DFT results

formula	space group	system	method	remark	M<sub>tot</sub> per cell [Bohr magnetons]	maximum local spin moment [Bohr magnetons]
Cu<sub>2</sub>Sr<sub>5</sub>O<sub>8</sub>	I4/mmm, #139	neutral Sr vacancy defect (site 1 of 2), 45-atom cell	vdW-DF-cx	doubtful: the moment doesn't fit the electron count, so bands are partly filled on this k-mesh	1.713	0.081
trirutile Ta<sub>2</sub>MgO<sub>6</sub>	-	Co atom occupying a Mg lattice site, 1 in 4	r2SCAN+rVV10	-	3	2.632